At the r²SCAN level, C8H16N2O8S2 (space group P-1) (at 2 GPa) shows a computed energy gap of 3.47 eV.